Computed values

When Cr2 Mo1 N4 Zr1 (P3m1, #156) (P3m1 ordered phase, 12% dissimilar pairs) is calculated with PBEsol (remark: not the ground state; doubtful: a reported test of magnetic order or of stability may not show what is said of it), the net spin moment is 0.00 Bohr magnetons per atom.
We ran GFN1-xTB (tight binding) on C1 Ge1 Si6 (Pm, #6) (uniaxial [010] strain of +2.4%) and found that its density of states within about 0.2 eV of the Fermi energy is 0.043 states/eV per atom, its strain energy is 4.021 meV per atom and its applied uniaxial stress (σ > 0 for tension) is 2.946 GPa.